First-principles data

Formula & Symmetry & Functional & Remark & ω_max(Γ) [cm⁻¹] \\
\hline
Sr2TiSnO6 & P4/mmm & PBEsol & without LO-TO splitting & 771 \\